DFT results

GW (G0W0@PBE) run on LiSrGaP2 (space group I-4m2, no. 119), -1% uniaxial strain along [110] finished: calculated band gap = 1.28 eV
r²SCAN run on CeHf3Si4 (space group Pm) finished: calculated band gap = 0.00 eV
rev-vdW-DF2 run on Ga4Cl7 (space group R-3m) finished: calculated band gap = 2.89 eV
PBE0@PBE run on cubic lanthanum aluminium oxide (space group Pm-3m, no. 221), +0.75% shear strain between [110] and [001] finished: calculated band gap = 5.78 eV; vs measured: unstrained LaAlO3 (perovskite, R-3c): band gap = 5.6 eV